DFT results

Q: What does DFT-HSE06 give for orthorhombic TlFeO3 (space group Pnma)?
A: The computed E_g (direct) is 2.03 eV, the D_calc is 9.06 g/cm^3 and the energy relative to the most stable decomposition products is 54 meV atom⁻¹.

Q: What does DFT-r2SCAN give for tetragonal CaZnSi2P4 (space group I-4)?
A: The computed E_g (direct) is 1.38 eV.

Q: What does DFT-HSE06 give for BaLaAuS3 (space group Cmcm)?
A: The computed E_g (direct) is 2.74 eV.

Task: estimate the DFT-HSE06 result for trigonal Mg2ZnAs2 (space group P3m1).
Answer: computed E_g (direct) 1.44 eV

Task: estimate the DFT-HSE06 result for orthorhombic silicon diarsenide.
Answer: computed E_g (direct) 1.68 eV

Task: estimate the DFT-HSE06 result for cubic Gd3InO6 (space group Ia-3).
Answer: computed E_g (direct) 3.71 eV and computed band-gap energy (incl. SOC) 3.62 eV

Task: estimate the DFT-HSE06 result for Mn3O4 (space group I41/amd).
Answer: computed E_g (direct) 2.95 eV, D_calc 4.83 g/cm^3 and energy relative to the most stable decomposition products -70 meV atom⁻¹
Measurements on Mn3O4 (I41/amd) find a density of 4856 kg/m³ (tetragonal, 293 K).

Task: estimate the DFT-HSE06 result for orthorhombic Tl2Cu2S3 (space group Pnma).
Answer: computed E_g (direct) 0.85 eV and computed band-gap energy (incl. SOC) 0.85 eV